First-principles data

We ran r²SCAN+rVV10 on Si2N3H (silicon nitride imide) [Cmc2_1] and found that its ε(0) is 6.6.

We ran r²SCAN+U, with HSE06's ε∞ on NiV2O6 [P-1] and found that its ε(0) is 14.6.

When Ag2MgSiSe4 [I-4] is calculated with r²SCAN+rVV10, the ε(0) is 8.6.

When zinc nickel oxide (ZnNi9O10) [P-1] is calculated with hybrid DFT (HSE06), the ε(0) is 13.0.

When Mg3(BO3)(OH)2F [P2_1/m] is calculated with r²SCAN+rVV10, the ε(0) is 6.5.